C12H12Cl4CuN2 (space group P-1) was studied in r2SCAN+D3(BJ), where its maximum site-projected spin moment equals 0.553 μ_B.
Mn<sub>2</sub>BaF<sub>6</sub> (space group P-31m) (same cell size and shape as SrMn<sub>2</sub>F<sub>6</sub>) was studied in mBJ, where its maximum site-projected spin moment equals 4.632 μ_B.